LAK on r2SCAN geometries run on low-density amorphous InGaZnO4 (4.75 g/cm³), Ga atom (bonded to 4 O; 3.05 Å from the defect) at interstitial H (charge -1; as a hydroxyl; nearest metals Ga at 2.3 Å, In at 2.6 Å, Zn at 3.0 Å, Ga at 3.1 Å and In at 3.1 Å) (remark: such values missed their lab check; a learned potential made the glass; metals trap two of the electrons, and in HSE06 such forms are almost never as stable as charge +1) finished: ⁷¹Ga quadrupolar coupling constant C_Q = -13.8 MHz